Formula	Space group	System	Theory	Result
KNaMg2As2	P4mm	-	DFT (PBEsol)	lowest q = 0 optical phonon frequency ν_opt (minus sign if imaginary) 86.84 cm^-1
Mg2Zn5Te7	R3m	-	DFT (PBEsol)	lowest q = 0 optical phonon frequency ν_opt (minus sign if imaginary) 19.26 cm^-1; mean high-frequency relative permittivity 7.848; direction-averaged lattice contribution to the thermal conductivity at 300 K 7.399 W m⁻¹ K⁻¹; lattice thermal conductivity perpendicular to the c axis at 300 K 8.268 W m⁻¹ K⁻¹; average lattice thermal conductivity of the isotopically pure crystal at 300 K 7.612 W m⁻¹ K⁻¹; static refractive index n(0) averaged over directions 2.801
GaAlN2	R3m	-	hybrid DFT (HSE06)	lowest q = 0 optical phonon frequency ν_opt (minus sign if imaginary) 118.7 cm^-1
Sn5Ge4Si	R3m	-	MACE-MPA-0 (machine-learned potential)	lowest q = 0 optical phonon frequency ν_opt (minus sign if imaginary) 25.05 cm^-1
orthorhombic BaSi2	Pnma	+1.6% biaxial strain in the (010) plane	DFT (r2SCAN)	lowest q = 0 optical phonon frequency ν_opt (minus sign if imaginary) 52.38 cm^-1
TaV2C2	R-3m	-	PET-OMAD-S (machine-learned potential)	lowest q = 0 optical phonon frequency ν_opt (minus sign if imaginary) 151.2 cm^-1
InNbO4	Pnc2	-	DFT (PBEsol)	lowest q = 0 optical phonon frequency ν_opt (minus sign if imaginary) 122.7 cm^-1; direction-averaged lattice contribution to the thermal conductivity at 300 K 7.428 W m⁻¹ K⁻¹; average lattice thermal conductivity of the isotopically pure crystal at 300 K 7.431 W m⁻¹ K⁻¹
delafossite AgAlO2	R-3m	-	DFT (PBEsol)	lowest q = 0 optical phonon frequency ν_opt (minus sign if imaginary) 100.2 cm^-1; direction-averaged lattice contribution to the thermal conductivity at 300 K 44.69 W m⁻¹ K⁻¹; lattice thermal conductivity perpendicular to the c axis at 300 K 47.11 W m⁻¹ K⁻¹; lattice thermal conductivity κ_L along c at 300 K 39.85 W m⁻¹ K⁻¹; average lattice thermal conductivity of the isotopically pure crystal at 300 K 45.23 W m⁻¹ K⁻¹
La3CoSn	Pm-3m	+0.8% biaxial strain in the (111) plane	DFT (PBEsol)	lowest q = 0 optical phonon frequency ν_opt (minus sign if imaginary) 59.61 cm^-1
CdHg5S2Se4	P1	-	Stillinger-Weber (force field)	lowest q = 0 optical phonon frequency ν_opt (minus sign if imaginary) 51.59 cm^-1
GeSc2Se4	R3m	-	r2SCAN+rVV10	lowest q = 0 optical phonon frequency ν_opt (minus sign if imaginary) 29.45 cm^-1
TaNbAsP	Pc	under biaxial strain of +1.5% in the (010) plane, other dimensions fixed	DFT (PBEsol)	lowest q = 0 optical phonon frequency ν_opt (minus sign if imaginary) 113.6 cm^-1
WPt2Cu	P4/mmm	under biaxial strain of +1.5% in the (100) plane, other dimensions fixed	DFT (r2SCAN)	lowest q = 0 optical phonon frequency ν_opt (minus sign if imaginary) 91.98 cm^-1
VAu7	Fm-3m	on the lattice of VRh7	hybrid DFT (HSE06)	lowest q = 0 optical phonon frequency ν_opt (minus sign if imaginary) 88.83 cm^-1
HfSn2Te6	P-3m1	-	rVV10	lowest q = 0 optical phonon frequency ν_opt (minus sign if imaginary) 13.24 cm^-1
wurtzite GaAs	P63mc	-	GFN1-xTB (tight binding)	lowest q = 0 optical phonon frequency ν_opt (minus sign if imaginary) 46.99 cm^-1
Ba3Lu2O7	I4/mmm	-	MACE-MPA-0 (machine-learned potential)	lowest q = 0 optical phonon frequency ν_opt (minus sign if imaginary) 46.15 cm^-1
HfSiC2	Pmc21	under biaxial strain of -2.4% in the (001) plane	DFT (PBEsol)	lowest q = 0 optical phonon frequency ν_opt (minus sign if imaginary) 66.84 cm^-1
Co3Si	Pm-3m	under biaxial strain of +0.75% in the (111) plane	SevenNet-l3i5 (machine-learned potential)	lowest q = 0 optical phonon frequency ν_opt (minus sign if imaginary) 155.2 cm^-1
IrGe	P4/nmm	-	hybrid DFT (HSE06)	lowest q = 0 optical phonon frequency ν_opt (minus sign if imaginary) 70.68 cm^-1
beta-MgAgSb	P4/nmm	+2.25% biaxial strain in the (100) plane, other dimensions held	hybrid DFT (HSE06)	lowest q = 0 optical phonon frequency ν_opt (minus sign if imaginary) 39.07 cm^-1
Li2SnO3	Cmmm	+1.2% uniaxial deformation along [100]	DFT-LDA	lowest q = 0 optical phonon frequency ν_opt (minus sign if imaginary) 220.2 cm^-1
orthorhombic Ag3Sn	-	+1.5% strain along the [010] axis, no transverse cell relaxation	DFT (PBEsol)	lowest q = 0 optical phonon frequency ν_opt (minus sign if imaginary) 64.44 cm^-1
Li3SbS4	I-42m	-	DFT (PBEsol)	lowest q = 0 optical phonon frequency ν_opt (minus sign if imaginary) 94.24 cm^-1; mean high-frequency relative permittivity 4.764; static refractive index n(0) averaged over directions 2.183